First-principles data

tetragonal manganese distannide (MnSn2) (I4/mcm), (101) surface, 4.1 Å slab by LDA (remark: doubtful: it includes the strain energy of another functional's geometry) -> surface energy per unit area 1.09 J/m2
Sc5InN6 (C2/m), (100) surface, 4.8 Å film by PBEsol -> surface energy per unit area 3.17 J/m2
pyrite-type germanium dioxide, (001) surface, 4.8 Å slab by LDA (remark: doubtful: it includes the strain energy of another functional's geometry) -> surface energy per unit area 1.76 J/m2
monoclinic RhNi2Al3 (C2/m), (001) surface, 12.4 Å slab by PBEsol -> surface energy per unit area 1.77 J/m2
zinc-blende GaP (F-43m), (110) surface, 5.8 Å film by PBE+D3(BJ) -> surface energy per unit area 1.05 J/m2 [expt.: surface energy 1.9 J/m² (zinc-blende, (110) face)]
orthorhombic ordered Ge0.25Si0.75O2 (Cmmm), (100) surface, 9.1 Å slab by SevenNet-0+D3(BJ) (machine-learned potential) -> surface energy per unit area 1.63 J/m2
CuSe2 (Pnnm), (100) surface, 7.4 Å film by PBEsol -> surface energy per unit area 0.57 J/m2
rhombohedral thallium bismuth sulfide (TlBiS2) (R-3m), (11-20) surface, 6.2 Å slab by MACE-MPA-0 (machine-learned potential) -> surface energy per unit area 0.46 J/m2
trigonal magnesium silicon nitride (MgSiN2) (P3m1), (11-20) surface, 9.3 Å slab by PET-OMat-S+D3(BJ) (machine-learned potential) -> surface energy per unit area 1.27 J/m2
LiH (Fm-3m), (110) surface, 4.2 Å film by rSCAN (remark: doubtful: it includes the strain energy of another functional's geometry) -> surface energy per unit area 0.83 J/m2
rhombohedral Ge2SiC (R3m), (11-20) surface, 7.1 Å slab by rSCAN (remark: doubtful: it includes the strain energy of another functional's geometry) -> surface energy per unit area 1.04 J/m2
NbVC (P3m1), (11-20) surface, 7.6 Å film by PET-OMat-S (machine-learned potential) -> surface energy per unit area 2.91 J/m2
potarite (PdHg) (P4/mmm), (110) surface, 12.7 Å slab by r2SCAN (remark: doubtful: it includes the strain energy of another functional's geometry) -> surface energy per unit area 0.78 J/m2
monoclinic Ti6CN5 (C2/m), (010) surface, 9.0 Å slab by PET-OMat-S (machine-learned potential) -> surface energy per unit area 2.56 J/m2
tetragonal KLaTiO4 (P4/nmm), (100) surface, 9.5 Å slab by r2SCAN (remark: doubtful: it includes the strain energy of another functional's geometry) -> surface energy per unit area 0.94 J/m2
cubic PdAu (Pm-3m), (110) surface, 13.7 Å slab by rev-vdW-DF2 (remark: doubtful: it includes the strain energy of another functional's geometry) -> surface energy per unit area 1.50 J/m2
marcasite-type RuSb2 (Pnnm), (010) surface, 16.7 Å film by PET-MAD-S 1.6 (machine-learned potential) -> surface energy per unit area 1.26 J/m2
HfTiGeSi3 (C2), (100) surface, 4.3 Å film by MACE-MPA-0 (machine-learned potential) -> surface energy per unit area 1.35 J/m2
monoclinic AlCu (P21/m), (010) surface, 4.1 Å slab by PBEsol -> surface energy per unit area 1.55 J/m2
trigonal silver indium selenide (AgInSe2) (P3m1), (11-20) surface, 6.4 Å slab by PBEsol -> surface energy per unit area 0.23 J/m2
GaAlO3 (R3c), (11-20) surface, 4.9 Å film by PBE+D3 (remark: doubtful: it includes the strain energy of another functional's geometry) -> surface energy per unit area 1.94 J/m2
trigonal TaNbN (P3m1), (11-20) surface, 6.2 Å slab by AM05 (remark: doubtful: it includes the strain energy of another functional's geometry) -> surface energy per unit area 3.11 J/m2
rhombohedral ScZnAlO4 (R3m), (11-20) surface, 8.0 Å slab by PBE (remark: doubtful: it includes the strain energy of another functional's geometry) -> surface energy per unit area 1.07 J/m2
orthorhombic TaW2 (Fmmm), (001) surface, 6.8 Å slab by r2SCAN (remark: doubtful: it includes the strain energy of another functional's geometry) -> surface energy per unit area 3.62 J/m2